First-principles data

HSE06 predicts that the (11-20) surface of LaPtSbO6 (P312) (10.5 Å film) has an ionization potential of 6.93 eV. GGA-PBEsol gives Ga2V2O7 (110) (C2/m) (4.9 Å thick film) a maximum local spin moment of 0.754 μB. LDA predicts that Al2GaB3N6 (10-10) (P31m) (8.6 Å thick film) has an ionization potential of 5.39 eV. r²SCAN predicts that Mg2Cd2S3Te (11-20) (P3m1) (6.3 Å thick film) has a surface energy of 0.42 J/m2.